Simulation summary

compound, case, theory, remark, result
amorphous InGaZnO4, "In atom (bonded to 5 O; 2.55 Å from the defect) at interstitial H (charge +1; as a hydroxyl; nearest metals Ga at 2.3 Å, Zn at 2.5 Å, Zn at 2.5 Å, In at 2.6 Å and Zn at 2.7 Å)", HSE06 on r2SCAN geometries, "such values missed their lab check, which had only other elements; a learned potential made the glass", quadrupole coupling C_Q of ¹¹⁵In 197 MHz
amorphous In2O3, "In atom (bonded to 6 O at 2.08 to 2.57 Å), quenched structure 4, no defects", HSE06 on r2SCAN geometries, "such values missed their lab check, which had only other elements; a learned potential made the glass", quadrupole coupling C_Q of ¹¹⁵In -218 MHz
amorphous phase of In-Ga-Zn-O with 10:1:1 cation stoichiometry, "In atom (bonded to 5 O; 2.92 Å from the defect) at an O vacancy holding one H (charge +1; as H on metal; the missing O was bonded to 3 In; nearest metals In at 2.1 Å, In at 2.3 Å, In at 2.4 Å, In at 2.9 Å and Zn at 3.2 Å)", HSE06 on r2SCAN geometries, "such values missed their lab check, which had only other elements; a learned potential made the glass", quadrupole coupling C_Q of ¹¹⁵In -205 MHz
amorphous phase of In-Ga-Zn-O with 2:1:2 cation stoichiometry, "In atom (bonded to 6 O at 2.12 to 2.24 Å), quenched structure 3, no defects", r2SCAN, "such values missed their lab check, which had only other elements; a learned potential made the glass", quadrupole coupling C_Q of ¹¹⁵In -177 MHz; field-gradient asymmetry η 0.49
amorphous phase of In-Ga-Zn-O with 5:1:3 cation stoichiometry, "In atom (bonded to 5 O; 3.44 Å from the defect) at an O vacancy holding one H (charge +1; as H on metal; the missing O was bonded to 3 In and 1 Zn; nearest metals In at 2.0 Å, In at 2.2 Å, Zn at 2.2 Å, In at 2.7 Å and In at 3.5 Å)", LAK on r2SCAN geometries, "such values missed their lab check, which had only other elements; a learned potential made the glass", quadrupole coupling C_Q of ¹¹⁵In -115 MHz